Calculations on an O atom (bonded to 2 In and 1 Zn; 2.83 Å from the defect) at interstitial H (charge -1; as H on metal; nearest metals Ga at 1.6 Å, In at 2.9 Å, Zn at 2.9 Å, In at 3.1 Å and Zn at 3.1 Å) in low-density amorphous InGaZnO<sub>4</sub> (4.75 g/cm³) with LAK on r²SCAN geometries (remark: such values missed their lab check; a learned potential made the glass; the structure isn't a minimum in HSE06; usually not the lowest form at this charge; includes a lasting rearrangement of the glass) yield a C_Q(¹⁷O) of 4.83 MHz.